First-principles data

Si$_{39}$C$_{41}$ (space group I$\bar{4}$, tetragonal) was studied in r²SCAN, where its net moment equals 0.00 μB/atom.

Within r²SCAN, Yb$_{3}$Ga$_{2}$As$_{2}$S$_{2}$ (space group R$\bar{3}$m, rhombohedral) is found to have a net moment of 0.00 μB/atom.

Within r²SCAN, CsPd$_{4}$Te$_{2}$ (space group Cmmm, orthorhombic) is found to have a net moment of 0.00 μB/atom.

Within r2SCAN+rVV10, PdPt$_{3}$Sn$_{4}$S$_{4}$ (space group P$\bar{1}$, triclinic) is found to have a net moment of 0.00 μB/atom.